tetragonal NiRh3Pt2(100) surface in P4/mmm, no. 123 by DFT-r2SCAN -> work function 4.83 eV
LiTi5O4 in P63/mmc, (0001) surface by r2SCAN+rVV10 -> work function 1.44 eV
trigonal V2Ag2C(0001) surface in P-3m1, no. 164 by DFT-r2SCAN -> work function 4.10 eV
tetragonal TiW2O6(110) surface in P42/mnm, no. 136 by DFT-r2SCAN -> work function 5.18 eV
cubic Ta6NiRh(111) surface in Pm-3, no. 200, non-spin-polarized by DFT-r2SCAN -> work function 3.93 eV
orthorhombic AcSnGe(151) surface in Cmmm, no. 65 by DFT-r2SCAN -> work function 3.07 eV
orthorhombic PtAlSi(100) surface in Cmce, no. 64 by DFT-r2SCAN -> work function 5.10 eV
tetragonal Ti2RuBe(103) surface in P4/mmm, no. 123 by DFT-r2SCAN -> work function 4.20 eV
TiAl3-type NbGa3(112) surface by DFT-r2SCAN -> work function 4.27 eV
Zr4PbO2 in P63/mmc, (10-10) surface by DFT-r2SCAN -> work function 3.52 eV
tetragonal Mo2AlB2(110) surface in P4/mbm, no. 127 by DFT-r2SCAN -> work function 3.99 eV
tetragonal TiVGe(001) surface in P4/nmm, no. 129 by DFT-r2SCAN -> work function 3.42 eV
hexagonal SrMoN2(11-22) surface in P63/mmc, no. 194 by DFT-r2SCAN -> work function 1.89 eV
δ′-niobium(III) nitride(10-11) surface by DFT-r2SCAN -> work function 3.72 eV [lab value: NbN (phase not stated): work function = 3.92 eV]
hexagonal BaPt(10-12) surface in P63/mmc, no. 194 by r2SCAN+rVV10 -> work function 2.51 eV
Ni2PtSi6 in C2/c, (101) surface, no spin by DFT-r2SCAN -> work function 4.68 eV
YTi3TaN5 in Pmmn, (010) surface by DFT-PBEsol -> work function 2.95 eV
tetragonal Fe9Co2Cu(110) surface in P4/mmm, no. 123 by DFT-r2SCAN -> work function 4.80 eV
cubic Os2ZrSi(110) surface in Fm-3m, no. 225 by DFT-r2SCAN -> work function 4.25 eV
monoclinic Ti2Co2AlSi(100) surface in P21/m, no. 11 by DFT-r2SCAN -> work function 3.39 eV
orthorhombic Zr2Si3Se(010) surface in Cmcm, no. 63 by DFT-r2SCAN -> work function 4.89 eV
L12 Pt3Sn(211) surface by DFT-r2SCAN -> work function 4.99 eV
hexagonal Hf2BN(10-15) surface in P63/mmc, no. 194 by DFT-r2SCAN -> work function 4.07 eV
NiPtBe2 in Fm-3m, (210) surface, no spin by DFT-r2SCAN -> work function 4.71 eV
orthorhombic AlTe3(100) surface in Ibam, no. 72 by r2SCAN+D4 -> work function 5.07 eV
hexagonal Ca3Mg2As3(11-20) surface in P63/mcm, no. 193 by r2SCAN+rVV10 -> work function 3.14 eV
orthorhombic Fe5GeSi2(010) surface in Cmcm, no. 63 by DFT-r2SCAN -> work function 4.88 eV
trigonal U4Zr5C9(2-1-12) surface in P-31m, no. 162 by DFT-r2SCAN -> work function 3.04 eV
ZrAs2 in I4/mcm, (211) surface by DFT-r2SCAN -> work function 4.70 eV
tetragonal PtSnGe2As4(102) surface in I-42m, no. 121 by r2SCAN+rVV10 -> work function 4.62 eV
rhombohedral NiPt2(0001) surface in R-3m, no. 166 by DFT-r2SCAN -> work function 5.11 eV
orthorhombic PrPdGa2(131) surface in Cmcm, no. 63 by DFT-r2SCAN -> work function 3.61 eV